Calculated properties

Formula & Space group & Case & Method & Remark & Result \\
\hline
InPd14Sb & P4/mmm & - & r²SCAN & - & D(E) averaged from about 0.4 eV below to about 0.4 eV above EF 1.036 states/eV per atom \\
GdVO4 & I41/amd & Zr substituting for V, 25% Zr & HSE06 & - & calculated maximum gap around the Fermi energy 4.148 eV; calculated energy gap between occupied and unoccupied states 0.000 eV; net spin magnetisation per cell 27 μ_B; maximum spin magnetic moment on a single atom 6.851 μ_B \\
Te2W & P-6m2 & two-dimensional crystal, 2-layer & rVV10 & - & cleavage energy 0.38 J m⁻² \\
OZr3 & P6322 & Sc_Zr, 1 in every 18 substituted & PBEsol & - & D(E) averaged from about 0.4 eV below to about 0.4 eV above EF 0.713 states/eV per atom \\
Cr12Pd3Rh & Fm-3 & - & revTPSS & doubtful: it includes the strain energy of another functional's geometry & ΔE_mix vs. Pm-3n Cr3Rh and Pm-3n Cr3Pd 3.796 meV per atom \\
GaPt9V2 & P4/mmm & - & MACE-MPA-0 (machine-learned potential) & - & E_form -0.46 eV per atom \\
AlPt3Sc2 & R-3m & - & WC & - & D(E) averaged from about 0.4 eV below to about 0.4 eV above EF 0.589 states/eV per atom \\
GeSi2 & P-3m1 & Sb substituting for Ge (next to 4 Ge), 1 in 16 & WC & - & calculated energy gap between occupied and unoccupied states 0.000 eV \\